At the PBEsol level, EuPdGe3 (I4mm) shows a maximum site-projected spin moment of 6.755 Bohr magnetons. According to PBEsol+SOC, BaCoAsO6 (P312) (using the BaRhAsO6 cell parameters) has a maximum site-projected spin moment of 1.236 Bohr magnetons and a largest absolute orbital contribution to an atom's magnetic moment of 0.042 Bohr magnetons.